DFT results

- beta-quartz germanium oxide: B3LYP calculated smallest direct gap 5.546 eV; vs lab value: GeO2 (rutile, P42/mnm): band gap = 4.68 eV
- Bi2RuFeO6 (R3): RPBE density of states within about 0.2 eV of the Fermi level 0.752 states/eV per atom, spin polarisation near the Fermi level 30.87 %, largest spin moment on one atom 3.735 μB